Calculated properties

At the r2SCAN meta-GGA level, Ca2Au2Ag2Si3Ge (space group C2, monoclinic) shows a volume of 19.2 Å³ per atom.
At the OFR2 level, HfV2C2 (space group R-3m, rhombohedral) shows a volume of 11.5 Å³ per atom.
At the PET-OMAD-S (machine-learned potential) level, BaCa (space group Pmmn) shows a volume of 48.3 Å³ per atom.
At the GGA-PBEsol level, CuSbTe (space group Pnma, orthorhombic) shows a volume of 27.7 Å³ per atom.
At the GGA-PBEsol level, Li2LaAlO4 (space group I-42m, tetragonal) shows a volume of 11.1 Å³ per atom.
At the PET-MAD-S 1.6 (machine-learned potential) level, Y4Au3Li (space group P4/mmm, tetragonal) shows a volume of 23.6 Å³ per atom.
At the r2SCAN meta-GGA level, MgZrAg (space group P6_3/mmc, hexagonal) shows a volume of 19.7 Å³ per atom.
According to r2SCAN meta-GGA, HfV3C4 (space group Pm-3m) has a volume of 9.9 Å³ per atom.